triclinic Bi8La10O27 in P1, #1, (01-1)-oriented surface by r2SCAN meta-GGA => surface formation energy 0.39 J m-2
orthorhombic In5RhMg2 in Cmcm, #63, (130)-oriented surface by r2SCAN meta-GGA => surface formation energy 0.59 J m-2
cubic Zn3CdS4 in P-43m, #215, (331)-oriented surface by r2SCAN meta-GGA (remark: may be polar) => surface formation energy 0.68 J m-2
cubic Al16Os7Sc6 in Fm-3m, #225, (311)-oriented surface by r2SCAN+rVV10 => surface formation energy 2.19 J m-2
Ca5Ga6O14 in Cmc21, (011) surface by r2SCAN meta-GGA => surface formation energy 1.24 J m-2
orthorhombic Ti7Al16AgO40 in Fmm2, #42, (111)-oriented surface by r2SCAN meta-GGA => surface formation energy 1.54 J m-2
tetragonal In3Fe in P42/mnm, #136, (212)-oriented surface, without spin polarization by DFT-LDA (remark: may be polar) => surface formation energy 1.18 J m-2
Cu2Au in Cmcm, (131) surface by r2SCAN meta-GGA => surface formation energy 1.24 J m-2
Cu2ZnGeSe2S2 in Pmn21, (120) surface by r2SCAN meta-GGA => surface formation energy 0.28 J m-2
orthorhombic InTe3 in Cmcm, #63, (041)-oriented surface by r2SCAN+rVV10 => surface formation energy 0.28 J m-2
hexagonal Sn6Mn6Sm in P6/mmm, #191, (11-20)-oriented surface by RPBE => surface formation energy 0.95 J m-2
orthorhombic Ir5Nb in Cmmm, #65, (151)-oriented surface by r2SCAN meta-GGA => surface formation energy 2.89 J m-2
orthorhombic ZnMg2O3 in Cmc21, #36, (110)-oriented surface by r2SCAN meta-GGA => surface formation energy 1.36 J m-2
triclinic TiMg4N4 in P-1, #2, (10-1)-oriented surface by r2SCAN meta-GGA => surface formation energy 1.44 J m-2
monoclinic RuCdTe4 in P2/m, #10, (110)-oriented surface by r2SCAN meta-GGA (remark: perhaps lowered by a distortion) => surface formation energy 0.22 J m-2
hexagonal Ba3RhC3N3 in P63/m, #176, (11-20)-oriented surface by r2SCAN meta-GGA => surface formation energy 0.53 J m-2